At the r2SCAN meta-GGA level, Y2Ni4AuAs3 [No. 115] shows a nearest-neighbour Ni–As distance of 2.26 angstrom, a nearest-neighbour Ni–Au distance of 2.46 angstrom and a nearest-neighbour Y–As distance of 3.09 angstrom.

At the r2SCAN meta-GGA level, Ir2AuIn4 [R-3m] shows a nearest-neighbour Ir–In distance of 2.72 angstrom and a nearest-neighbour Ir–Au distance of 2.75 angstrom.

At the r2SCAN meta-GGA level, SrNiAuGa2 [No. 129] shows a nearest-neighbour Ni–Ga distance of 2.39 angstrom, a nearest-neighbour Au–Ga distance of 2.64 angstrom and a nearest-neighbour Sr–Ni distance of 3.27 angstrom.

At the r2SCAN meta-GGA level, Fe5Zn2B2 [No. 64] shows a minimum B–B interatomic distance of 1.79 angstrom, a nearest-neighbour Fe–B distance of 2.11 angstrom and a nearest-neighbour Fe–Zn distance of 2.52 angstrom.

At the r2SCAN meta-GGA level, Ti6RhCu [I4/mmm] shows a nearest-neighbour Ti–Cu distance of 2.67 angstrom, a nearest-neighbour Ti–Rh distance of 2.67 angstrom and a minimum Ti–Ti interatomic distance of 2.82 angstrom.

At the r2SCAN meta-GGA level, La2Pt5Si [No. 44] shows a nearest-neighbour Pt–Si distance of 2.34 angstrom and a nearest-neighbour La–Pt distance of 2.91 angstrom.

At the r2SCAN+rVV10 level, Cs3Bi3PaSe8 [No. 166] shows a nearest-neighbour Pa–Se distance of 2.88 angstrom, a nearest-neighbour Bi–Se distance of 2.95 angstrom and a nearest-neighbour Cs–Se distance of 3.58 angstrom.

According to r2SCAN+rVV10, C7H4Cu2N6 [No. 19] has a nearest-neighbour C–H distance of 1.08 angstrom, a nearest-neighbour C–N distance of 1.17 angstrom, a minimum N–N interatomic distance of 1.31 angstrom, a minimum C–C interatomic distance of 1.38 angstrom, a nearest-neighbour Cu–C distance of 1.83 angstrom and a nearest-neighbour Cu–N distance of 1.86 angstrom.

According to r2SCAN+rVV10, ZnSnGe2Cl8 [No. 2] has a nearest-neighbour Ge–Cl distance of 2.34 angstrom, a nearest-neighbour Zn–Cl distance of 2.34 angstrom and a nearest-neighbour Sn–Cl distance of 2.80 angstrom.

According to r2SCAN meta-GGA, Ag2CuAlS4 [I-4] has a nearest-neighbour Al–S distance of 2.26 angstrom, a nearest-neighbour Cu–S distance of 2.26 angstrom and a nearest-neighbour Ag–S distance of 2.50 angstrom.

According to r2SCAN+rVV10, C7H11ClN2OS [No. 5] has a nearest-neighbour H–O distance of 0.98 angstrom, a nearest-neighbour C–H distance of 1.08 angstrom, a nearest-neighbour C–N distance of 1.34 angstrom, a nearest-neighbour C–S distance of 1.72 angstrom and a nearest-neighbour H–Cl distance of 2.06 angstrom.

According to r2SCAN meta-GGA, ThPtAs [No. 156] has a nearest-neighbour Pt–As distance of 2.52 angstrom and a nearest-neighbour Th–Pt distance of 3.07 angstrom.

At the r2SCAN+U level, Li4Cr2(HPO4)3(PO4) [No. 1] shows a nearest-neighbour H–O distance of 0.98 angstrom, a nearest-neighbour P–O distance of 1.50 angstrom, a nearest-neighbour Li–O distance of 1.86 angstrom and a nearest-neighbour Cr–O distance of 1.96 angstrom.

At the r2SCAN+rVV10 level, yttrium thiophosphate [No. 2] shows a nearest-neighbour P–S distance of 2.00 angstrom and a nearest-neighbour Y–S distance of 2.71 angstrom.

At the r2SCAN+rVV10 level, Tl2GeCl4F2 [No. 12] shows a nearest-neighbour Ge–F distance of 1.79 angstrom, a nearest-neighbour Ge–Cl distance of 2.31 angstrom and a nearest-neighbour Tl–F distance of 2.92 angstrom.

According to r2SCAN meta-GGA, Cd(HF2)2 [No. 70] has a nearest-neighbour H–F distance of 1.14 angstrom and a nearest-neighbour Cd–F distance of 2.31 angstrom.